{"formula": "MgY2InO (magnesium yttrium indium oxide)", "sg": "P4/mmm, tetragonal", "xc": "r2SCAN+rVV10", "remark": "doubtful: it includes the strain energy of another functional's geometry", "mixing energy relative to MgY3O and MgIn3O in the Pm-3m structure [meV atom⁻¹]": -240.3}